DFT results

We ran r²SCAN+D4, averaged at 300 K on Cu₄SI₂ [P3̄m1] and found that its mean hole mass is 1.00 mₑ.

We ran r²SCAN+rVV10 on sodium uranium vanadium oxide (NaUVO₆) [Cmcm] and found that its density is 4.64 g/cm³, its energy above competing phases is 18 meV/atom and its cohesive energy is 6.09 eV/atom.